{"formula": "oxygen vacancy with incorporated hydrogen near the interface between amorphous Al2O3 and the amorphous SiO2 beneath it", "case": "0.5 Å into the a-Al2O3 from interface 2", "xc": "TASK", "remark": "one site in one model; shallow levels aren't counted; the passivant doesn't stay bonded at the defect; includes a wider rearrangement of the stack; probably a metastable form; its depth differs with its charge", "stable charge with the Fermi level at the VBM of amorphous Al2O3 [e]": 3, "stable charge with the Fermi level at the CBM of amorphous Al2O3 [e]": -1}